With r²SCAN, we obtain for an O atom (bonded to 2 In and 2 Zn; 3.24 Å from the defect) at an O vacancy holding one H (charge +1; as H on metal; the missing O was bonded to 3 In; nearest metals In at 2.1 Å, In at 2.1 Å, In at 2.6 Å, In at 3.3 Å and Zn at 3.5 Å) in amorphous In-Ga-Zn oxide (In:Ga:Zn = 2:1:2) (remark: not checked against measurements; a learned potential made the glass; without the cell's charged background, about 0.2 eV higher per unit of positive charge; with the core hole its sign may differ) an O 1s binding energy shift without final-state effects, relative to the O average in the defect-free film of -0.33 eV and an initial-state O 1s core-level shift (CLS) from the same atom's binding energy in the pristine structure of 0.02 eV.
With r²SCAN, we obtain for an O atom (bonded to 3 In and 1 Ga; 2.97 Å from the defect) at an O vacancy holding two H (charge 0; as two H on metals; the missing O was bonded to 2 In and 2 Zn; nearest metals Zn at 1.9 Å, In at 2.2 Å, Zn at 2.5 Å, In at 2.5 Å and Zn at 3.0 Å) in amorphous InGaZnO_x (In/Ga/Zn molar ratio 3/1/1) (remark: not checked against measurements; a learned potential made the glass; with the core hole its sign may differ) an O 1s binding energy shift without final-state effects, relative to the O average in the defect-free film of -0.08 eV and an initial-state O 1s core-level shift (CLS) from the same atom's binding energy in the pristine structure of 0.06 eV.